DFT results

Calculations on Nb₆LuCl₁₈ in R3̄ with DFT-HSE06 yield a calculated Eg of 0.64 eV.